Calculated properties

| Formula | Symmetry | Method | Remark | Result |
|---|---|---|---|---|
| Al3As2Sb | P3m1 | PBEsol | doubtful | relative permittivity εr (electronic contribution, averaged over directions) 10.60; isotropically averaged refractive index n(λ → ∞) 3.255 |
| MnHfF6 | R-3 | r2SCAN | - | mean nearest-neighbor separation 2.014 Å; mean Hf-site bond distance (CN = 6) 2.001 Å |